Calculated properties

Task: estimate the ωB97M(2) with measured sublimation enthalpies result for the reaction Ir(MeCp)(cod)(g) + 75/2 N2O(g) → Ir(s) + 14 CO2(g) + 75/2 N2(g) + 19/2 H2O(g) (cod: 1,5-cyclooctadiene) (remark: the same calculation in ωB97M-V missed its lab check).
Answer: enthalpy change of the reaction at 298 K -113.65 eV

Q: What does r2SCAN give for the Al-on-Ir point defect in the 52.2° asymmetric (3 -4 0)//(2 -11 10) Σ75 grain boundary of IrAl (CsCl structure) (energetically preferred among the arrangements tried, N$_{antisite}$/A = 2.98 nm⁻²) (remark: not checked against measurements; a lower structure may exist)?
A: The ⟨E$_{seg}$⟩ per antisite atom (bulk IrAl substitutional reference, negative if bound) is -2.43 eV.

Q: What does HSE06 ΔSCF on r²SCAN+rVV10 geometries give for an O atom (bonded to H and S; donating an H bond to O) of intact adsorbed MeSO3H on surface of dried amorphous SiO$_2$, with exposed Si atoms under strain and 1.4 free OH per square nanometre (adsorbed at a surface density of 0.69 × 10¹⁴ per cm²) (remark: not checked against measurements; one small patch, and a learned potential made the glass; the surface is metastable, as it has a lower form; at best metastable, as a reacted form is lower)?
A: The core-level O 1s binding-energy shift (relative to O bonded to H and S in gaseous MeSO3H) is 0.11 eV.

Task: estimate the RPBE ΔSCF on r²SCAN+rVV10 geometries result for a surface Ni atom (bonded to 6 Al and 4 Ni, and to In of the adsorbate; 0.2 Å below the adsorbate-free surface's top heavy atom) beside intact adsorbed InCl3 on bare NiAl(110) (coverage 1.08 per nm²) (remark: its lab check passed, but had no case like this).
Answer: Ni 2p3/2 BE (vs. E$_F$, one-point calibration to experiment) 853.02 eV and nickel 2p3/2 core-electron binding energy shift (ΔCEBE) from the same level in the substrate 0.15 eV

Task: estimate the PBE0-D3(BJ)/SMD//B3LYP-D4 with 12 explicit outer waters result for the aqueous equilibrium [TeOF4(OH)]⁻ ⇌ [TeO2F4]²⁻ + H⁺ (remark: the same calculation in ωB97M-V/SMD missed its lab check; the method's mean absolute error on like measurements is 2.2 log units).
Answer: ionisation constant pKa at 25 °C 4.3

Q: What does HSE06 ΔSCF on r²SCAN+rVV10 geometries give for an O atom (bonded to H and Si, and to Si of the surface) of intact adsorbed SiMe3(OH) on clean Si(100)-p(2×2) with buckled dimers (adsorbed at a surface density of 0.85 × 10¹⁴ per cm²) (remark: its lab check passed, but had no case like this; at best metastable, as a reacted form is lower)?
A: The O 1s XPS binding energy referred to the vacuum level of the surface before adsorption and calibrated to a single measured peak is 539.01 eV.

Q: What does rev-vdW-DF2 give for N_Si in ZrSi$_2$(021) (Si-terminated, top-plane site) (axes c < a < b, N relaxes off the site)?
A: The height of N relative to the top atomic plane of the clean surface is 0.18 Å, the N displacement from the ideal lattice site is 2.12 Å, the minimum N–Si interatomic distance is 1.76 Å, the minimum N–Zr interatomic distance is 2.10 Å, the AIM atomic charge q_N is -1.73 e and the maximum displacement of the host atoms is 0.21 Å.

Q: What does r²SCAN+rVV10 give for the ligand transfer F* + Si(CH3)4 → CH3* + SiF(CH3)3, which hands CH3 to a top Al atom (originally bonded to 5 F) on α-AlF3(01-12) at its fivefold site (1.92 nm² cell) (remark: not checked against measurements)?
A: The adsorption energy before reaction (negative if bound) is -0.94 eV, the reaction energy from the separated reactants to the separated products is 1.20 eV, the reaction energy from the separated reactants to the adsorbed products, before desorption is -0.60 eV and the desorption energy of the product molecule is 1.80 eV.